Crystal; Symmetry; Case; Method; Remark; Result
TiFe; Pm-3m; +2.4% (001) biaxial strain; GGA-PBEsol; doubtful; density of states within about 0.2 eV of the Fermi energy 0.321 states/eV per atom
Ru2Ir; C2/c; -; LDA; -; density of states within about 0.2 eV of the Fermi energy 0.763 states/eV per atom
bct Sn; I4/mmm; -; PBE+D3(BJ); -; "density of states within about 0.2 eV of the Fermi energy 0.533 states/eV per atom; Fermi-surface average of vF 15.44 10⁵ m/s"
Mg2WB6; P6/mmm; +1% (0001) biaxial strain; GGA-PBE; -; density of states within about 0.2 eV of the Fermi energy 0.256 states/eV per atom
Ge2InSbTe5; Cm; keeping the Ge2BiSbTe5 lattice; GGA-PBEsol; -; density of states within about 0.2 eV of the Fermi energy 0.177 states/eV per atom
FeCo2Ni; P4/mmm; -; GGA-PBE; -; "density of states within about 0.2 eV of the Fermi energy 0.919 states/eV per atom; Fermi-surface average of vF 3.420 10⁵ m/s; spin polarization P close to the Fermi level -65.97 %; maximum local spin moment 2.709 μB"
PdTeSe; P3m1; -; rev-vdW-DF2; -; "density of states within about 0.2 eV of the Fermi energy 0.458 states/eV per atom; Fermi-surface average of vF 5.796 10⁵ m/s"
Ag4CuNiSn2; Pm; -2.4% biaxial strain in the (001) plane; GGA-PBEsol; -; density of states within about 0.2 eV of the Fermi energy 0.392 states/eV per atom
PbGeS4; Cmmm; -; GGA-PBE; -; density of states within about 0.2 eV of the Fermi energy 0.455 states/eV per atom
Tl3Al; P-6m2; -; GGA-PBE; doubtful; density of states within about 0.2 eV of the Fermi energy 0.344 states/eV per atom
K2PbCuCl6; Fm-3m; keeping the K2PbCuBr6 lattice; revPBE; doubtful; density of states within about 0.2 eV of the Fermi energy 0.389 states/eV per atom
TiC; P6_3/mmc; -; LDA; -; density of states within about 0.2 eV of the Fermi energy 0.127 states/eV per atom